At the HSE06 level, B on Si's site next to a vacancy of Si in diamond cubic Si [Fd-3m] (in its lowest form at each charge) (remark: it may have changed its form; a charge isn't stable at this strain) shows a (+1/0) transition level above the valence band maximum under -2% biaxial (001) in-plane strain, for the lowest-energy orientation of -0.021 eV. According to HSE06, a defect pair of the H interstitial and the Ga vacancy (H$_\text{i}$–V$_\text{Ga}$) in zinc blende GaP [F$\bar{4}$3m] (lowest-energy configuration for each charge state) (remark: it may have changed its form; not checked against measurements) has a (-1/-2) transition level above the valence band maximum under -2% biaxial (001) in-plane strain, for the lowest-energy orientation of 0.759 eV. According to HSE06, a sulfur divacancy (VS–VS) in zinc blende ZnS (lowest-energy configuration for each charge state) (remark: it may have changed its form; not checked against measurements) has a (+2/0) transition level above the valence band maximum under -2% biaxial (001) in-plane strain, for the lowest-energy orientation of 1.635 eV and a Fermi level above E$_V$ at which the stable charge state changes between +2 and 0, for the lowest-energy defect orientation at -1% strain under uniaxial stress along [110] of 1.744 eV.